DFT results

formula  symmetry  theory  ΔE (α-NaFeO2 type − this phase) [meV atom⁻¹]
sodium aluminate (NaAlO2)  I-42d, no. 122  r2SCAN+rVV10  -6